Compound	Space group	System	Functional	Remark	Result	experimental value
NdY<sub>2</sub>O<sub>4</sub>Cl	P4/mmm, no. 123	-	PBEsol	-	total magnetic moment per atom 0.36 μB/atom	-
MgGa<sub>2</sub>	I4/mmm, no. 139	-	r²SCAN	doubtful	mean Fermi velocity ⟨v<sub>F</sub>⟩ 11.48 10⁵ m/s	-
MgTlO<sub>6</sub>Cl	P312, no. 149	-	SevenNet-0 (machine-learned potential)	without LO-TO splitting	top zone-centre optical mode 600 cm⁻¹	-
MgMn<sub>4</sub>S<sub>3</sub>Se<sub>2</sub>	R3m, no. 160	-	LDA	not the ground state	calculated energy band gap 0.00 eV	-
CaCu2Ga	R-3m	-	PBEsol	-	atomic volume 18.5 Å^3/atom	-
La2CoNiC	P4/mmm	-	MACE-MPA-0 (machine-learned potential)	without LO-TO splitting	top zone-centre optical mode 783 cm⁻¹	-
WAlO<sub>4</sub>	Immm, no. 71	-	rSCAN	-	DOS within ~0.4 eV of E<sub>F</sub> 0.322 states/eV per atom	-
B1 cadmium monoxide	-	-	rev-vdW-DF2	-	reflectivity R(λ = 589 nm) 22.30 %; n(589 nm) 2.649; extinction coefficient k at 589 nm 0.567; n(193 nm) 1.689; extinction coefficient k at 193 nm 1.413	refractive index = 2.49 (at 670.8 nm, 298 K)
Fe<sub>7</sub>Co	R-3m, no. 166	-	BEEF-vdW	-	atomic volume 11.7 Å^3/atom	-
GeSeTe	-	two-dimensional (2D) nanosheet, in-plane ε<sub>xx</sub> = ε<sub>yy</sub> = +1%	PBEsol	without LO-TO splitting	top zone-centre optical mode 244 cm⁻¹	-
Ba<sub>2</sub>Cu<sub>2</sub>Cd<sub>2</sub>Te<sub>5</sub>	P1, no. 1	P1 ordered phase, 59% dissimilar pairs	LDA	doubtful: it includes the strain energy of another functional's geometry	ΔE relative to the C2/m configuration 25.62 meV/atom	-
Fe2MnPd	Fm-3m	-	r²SCAN	-	DOS within ~0.2 eV of E<sub>F</sub> 0.876 states/eV per atom; mean Fermi velocity ⟨v<sub>F</sub>⟩ 3.186 10⁵ m/s; spin polarisation near the Fermi level -67.04 %; maximum spin magnetic moment on a single atom 3.569 μB	-